DFT results

1. C$_9$H$_{10}$AgNO$_3$ (#4): r²SCAN + SOC VB spin splitting 0.00 meV, conduction-band spin splitting 0.00 meV
2. C$_{10}$H$_{22}$Cl$_2$N$_2$O$_4$ (#2): r²SCAN + SOC VB spin splitting 0.00 meV, VB spin-splitting coefficient α 0.00 eV Å, conduction-band spin splitting 0.00 meV, spin-splitting coefficient α$_{CB}$ 0.00 eV Å
3. thallium(I) uranate (#139): r²SCAN + SOC VB spin splitting 0.00 meV, VB spin-splitting coefficient α 0.00 eV Å, conduction-band spin splitting 0.00 meV, spin-splitting coefficient α$_{CB}$ 0.00 eV Å
4. Tl2InBr3 (R-3c): r²SCAN + SOC VB spin splitting 0.00 meV, VB spin-splitting coefficient α 0.00 eV Å, conduction-band spin splitting 0.00 meV, spin-splitting coefficient α$_{CB}$ 0.00 eV Å
5. sabinaite (Na$_4$Zr$_2$TiO$_4$(CO$_3$)$_4$): r²SCAN + SOC VB spin splitting 0.00 meV, VB spin-splitting coefficient α 0.00 eV Å, conduction-band spin splitting 0.00 meV, spin-splitting coefficient α$_{CB}$ 0.00 eV Å
6. Tl$_3$Ba$_2$PaO$_6$ (#12): r²SCAN + SOC VB spin splitting 0.00 meV, VB spin-splitting coefficient α 0.00 eV Å, conduction-band spin splitting 0.00 meV, spin-splitting coefficient α$_{CB}$ 0.00 eV Å
7. Li$_2$H$_4$TeO$_6$ (#15): r²SCAN + SOC VB spin splitting 0.00 meV, VB spin-splitting coefficient α 0.00 eV Å, conduction-band spin splitting 0.00 meV, spin-splitting coefficient α$_{CB}$ 0.00 eV Å
8. hexagonal BaAl2O4 (P63): r²SCAN + SOC VB spin splitting 0.00 meV, conduction-band spin splitting 0.00 meV